When GaInBP$_{3}$(0 1 0) surface (Cm, #8) (film 7.3 angstroms in thickness) is calculated with DFT (LDA), the ionisation energy is 5.4 eV. When Au substituting for In (site 1 of 2) in bixbyite In2O3 (Ia-3) (1 in 16) is calculated with SCAN+rVV10, the total magnetic moment per cell is 2 Bohr magnetons and the maximum spin magnetic moment on a single atom is 0.905 Bohr magnetons. We ran r²SCAN+rVV10 on Sb substituting for Al in Co2AlSi2 (P-3m1) (1 in 6) (remark: doubtful: it includes the strain energy of another functional's geometry) and found that its ΔE$_{sub}$ is 2.5 eV. When ruthenium-site iron (Fe$_{Ru}$) (next to 2 Al, 2 Rh, 4 Ru and 6 Ti) in Al$_{2}$RhRu$_{3}$Ti$_{2}$ (Pmm2, #25) (1 out of 12) is calculated with r²SCAN+rVV10, the density of states within about 0.4 eV of the Fermi energy is 0.347 states/eV per atom. When a neutral vacancy on the nitrogen sublattice (V$_{N}$) (next to 2 Ti and 4 Zr) in Ti$_{2}$Zr$_{3}$Hf$_{3}$N$_{8}$ (Cm, #8) (48-atom supercell) is calculated with r²SCAN+SOC, the density of states within about 0.4 eV of the Fermi energy is 0.367 states/eV per atom. We ran DFT-r2SCAN on AgBr$_{3}$ (R-3m, #166) and found that its volume per atom is 31 Å3/atom. When AgZr$_{5}$(1 0 1) surface (P4/mmm, #123) (film 9.2 angstroms in thickness) is calculated with PET-OMat-S (machine-learned potential), the E$_{surf}$ is 1.6 J/m². We ran DFT (LDA) on carbon-site boron (B$_{C}$) in MgCN$_{2}$ (P6$_{3}$/mmc, #194) (12.5% B doping) (remark: doubtful) and found that its total magnetic moment per cell is 0.322 Bohr magnetons and its maximum spin magnetic moment on a single atom is 0.124 Bohr magnetons.